Within PET-OMAD-S (machine-learned potential), tetragonal MgGa2Se4 (space group P-42m, No. 111) is found to have a volume of 25 Å³/atom.
orthorhombic ordered Mg0.75Cd0.25O (space group Pmmm, No. 47) was studied in vdW-DF2, where its E_f equals -2.6 eV atom⁻¹.
InAlCl6 (space group C2) (+0.5% biaxial strain in the (001) plane) was studied in HSE06+D3, where its calculated band gap E_g equals 5.3 eV.
Within DFT-PBEsol, SrNiCuSi (space group P-6m2) is found to have an E_f of -0.4 eV atom⁻¹.
tetragonal CHN (under 6 GPa pressure) was studied in PET-OMAD-S+D3(BJ) (machine-learned potential), where its volume equals 9 Å³/atom.
Within HISS, monoclinic NbCu (space group P2/m, No. 10) is found to have a calculated band gap E_g of 0.0 eV.
Within DFT (r2SCAN), CaIrGa3 (space group I4mm) (on the lattice of CaIrSn3) (remark: doubtful: a control may not isolate what it is meant to, or may not be quite as described) is found to have an out-of-plane (c-axis) ρλ product of 17.84 10⁻¹⁶ Ω m².
Within DFT-PBEsol, orthorhombic ZrAuCuSn (space group Pmmm, No. 47) is found to have an electronic DOS in a window of about ±0.2 eV centered on the Fermi energy of 0.465 states/eV per atom, an avg. Fermi velocity v_F of 5.155 10⁵ m/s, an arithmetic mean of the Voigt and Reuss shear moduli of 54.35 GPa, a VRH Young's modulus of 143.3 GPa, a direction-averaged ω_p of 4.616 eV and an orientation-averaged ρλ product of 13.99 10⁻¹⁶ Ω m².
Within mBEEF, KTlPb2Cl6 (space group R3) (+3% biaxial strain in the (10-10) plane, other dimensions held) is found to have a calculated band gap E_g of 3.6 eV.
hexagonal ZrCu2Sn (space group P63/mmc, No. 194) was studied in hybrid DFT (HSE06), where its electronic DOS in a window of about ±0.2 eV centered on the Fermi energy equals 0.141 states/eV per atom.
rhombohedral In2Ga3As3Bi2 (space group R3m, No. 160) was studied in PET-OMat-S (machine-learned potential) (remark: without LO-TO splitting), where its highest-frequency Γ mode without LO–TO splitting equals 234 cm-1.
Within WC, cubic ordered Mg1.75Zn0.25Ge (space group P-43m, No. 215) is found to have an E_f of -0.2 eV atom⁻¹.